We ran optB88-vdW//rev-vdW-DF2 on NH* dissociation to H* and N* on the Mo(111) surface (remark: the same calculation in rev-vdW-DF2 missed its lab check) and found that its activation barrier from the adsorbed reactant is 0.84 eV.

We ran GGA-PBEsol on the band of the bend of SiH bonded to three Si (2 modes per cell) at the reacting site after the step SiH3CH3(g) → SiH2CH3* + H* (at the two atoms of one dimer (bare Si and bare Si)) on (2×1) reconstruction of clean Si(001) (2.4 nm² cell) (remark: the product may have lower forms) and found that its harmonic wavenumber (intensity-weighted mean) is 581 cm-1.

We ran r2SCAN+rVV10 on a surface N atom (bonded to H and 3 Al; level with the adsorbate-free surface's top heavy atom) beside reacted EtSH (split into C2H5S (on Al) and H (on N)) on bare AlN(10-10) (coverage 1.08 per nm²) (remark: other products may be lower) and found that its bond length N-H is 1.02 Å, its shortest bond length N-Al is 1.89 Å and its longest bond length N-Al is 1.91 Å.

When an O atom (bonded to 2 In, 1 Ga and 1 Zn; 2.98 Å from the defect) at an O vacancy (charge +2; the missing O was bonded to 2 In and 2 Zn; nearest metals Zn at 1.9 Å, In at 2.2 Å, In at 2.3 Å, Zn at 2.6 Å and Ga at 3.2 Å) in a-In–Ga–Zn–O with cation ratio In:Ga:Zn = 5:1:6 is calculated with LAK on r2SCAN geometries (remark: such values missed their lab check; a learned potential made the glass), the quadrupole coupling C_Q of ¹⁷O is 3.38 MHz.